- freestanding HfO₂ membrane with (101) faces and 6 cation layers, derived from the tetragonal P42/nmc polymorph, indexed on a 3.6 × 3.6 × 5.2 Å cell, 1×2 cell, bare, doped with 1 Si for Hf per 89 Å² cell, dopants in the second cation layer: r²SCAN on r²SCAN+rVV10 geometries (remark: the same calculation in r2SCAN+rVV10 missed its lab check) energy of segregation from the middle of the slab (negative if exothermic) -0.258 eV per Si
- vacuum-separated Hf₀.₅Zr₀.₅O₂ (001) slab containing 6 cation planes and constructed from the non-centrosymmetric orthorhombic structure (space group Pca2_1), polar axis c, Hf and Zr in alternate planes, 1×2 cell, with 2 × (OH⁻ added on the positive face and H⁺ added on the negative face), doped with 1 Si for Hf per 53 Å² cell, dopants in the outermost cation layer at the polarization's positive face: r²SCAN on r²SCAN+rVV10 geometries (remark: the same calculation in r2SCAN+rVV10 missed its lab check; the doped film is only metastable with the dopants in the middle) energy of segregation from the middle of the slab (negative if exothermic) -1.144 eV per Si
- vacuum-separated ZrO₂ (001) slab containing 6 cation planes and constructed from the non-centrosymmetric orthorhombic structure (space group Pca2_1), silicon substituted for zirconium in the surface cation layer on the negative polar side, 1 per 53 Å² (1×2) cell, each cell with 2 OH⁻ added on the positive side and 2 H⁺ on the negative, polar axis along c: PBEsol on r²SCAN+rVV10 geometries (remark: the same calculation in r2SCAN+rVV10 missed its lab check) energy of segregation from the middle of the slab (negative if exothermic) -1.902 eV per Si